Computed values

formula	space group	case	functional	remark	result
Ta((CH3)3CN) on the Al-terminated Al3Ta(110) surface	-	-	rev-vdW-DF2	-	net Bader charge on the adsorbate -0.84 e; work function change on adsorption (one adsorbate per 1.4 nm²) -0.20 eV; highest harmonic wavenumber of the adsorbate 3009 cm-1
amorphous SiO2 (OH/Si = 1/6, modeled as Si36O75H6)	-	reaction Si-OH + H2O → Si-OH + H2O of one molecule with one Si-OH bond, scission of one typical 1.62 Å bond, first shell of attacked Si: 4 O, of departing O: 1 H + 1 Si, O-centered angle involving this bond 118°	r2SCAN+rVV10	not checked against measurements; the glass is a bond-switching model	energy of the molecule beside the bond before it reacts (relative to the free gas and the empty glass) -0.57 eV
hydrolysis of Ge(SiH3)(OH)2–SiH3 (a cluster mimicking SiGe) at the Ge–Si bond promoted by HF(aq)	-	microsolvated by 3 additional H2O, c(etchant) = 1 mol/L, direct path without an adduct	ωB97M-V/C-PCM//B3LYP-D4	this method missed its lab check; the change with temperature is unreliable; ωB97M-V's barriers for Ge and SiGe are far above those from measured etch rates	log10 of the Eyring rate per bond in s⁻¹ (80 °C, 1 mol/L of etchant) -13.3
molybdenite (moly disulfide)	P6_3/mmc	Li_Mo	DD-RSH-CAM	a lower state may be missing	lowest stable charge -2 e
bare Ru(0001)	-	tricarbonyl(trimethylenemethane)ruthenium adsorbed on a full inhibitor layer of isopropanol (bound by iPrOH → C3H7O* + ½ H2; 3.8 per nm²), 1.57 nm² cell	r2SCAN+rVV10	it binds more strongly between the inhibitors	shortest distance from the molecule's O to an inhibitor's H 2.60 Å; height of the precursor's Ru above the undisturbed layer's top heavy atom 2.8 Å; net Bader charge of the adsorbed molecule -0.03 e
aminated monoclinic HfO2(001) with 3.8 nm⁻² of bridging NH2 and 3.8 nm⁻² of bridging OH	-	etch step *Hf + *NH2 + HI(g) → *Hf-I + NH3(g) (HI turning NH2 into NH3), 1.06 nm^2 surface supercell	HSE06-D3(BJ)//r2SCAN+rVV10	not checked against measurements; a better way to the gas may need less; no saddle was found; the surface is metastable, as it has a lower form	overall barrier (largest rise from any state to a later one, desorption included) 1.18 eV
Cu(100) at a terrace loading of 3.9 Cl/nm²	-	etch step *CuCl + *Cl → CuCl2(g) (the Cu is an adatom, and takes Cl from the terrace), 1.01 nm^2 surface supercell	rev-vdW-DF2//r2SCAN+rVV10	not checked against measurements; a higher saddle may lie on the way	activation barrier 0.16 eV; reverse barrier (from the adsorbed products) 0.29 eV
surface reaction Al(CH3CH(CH2)CH3)2(ads) + ScCl3(ads) → Al(CH3CH(CH2)CH3)2Cl(ads) + ScCl2(ads) on Al/Sc-terminated Al3Sc(111)	-	-	harmonic transition-state theory on rev-vdW-DF2	this method missed its lab check on barriers	log10 of the forward rate constant in s⁻¹ (200 °C, per site at unit coverages) 1.7; log10 of the forward rate constant in s⁻¹ (300 °C, per site at unit coverages) 3.6; log10 of the forward rate constant in s⁻¹ (400 °C, per site at unit coverages) 5.0; log10 of the backward rate constant in s⁻¹ (300 °C, per site at unit coverages) 10.3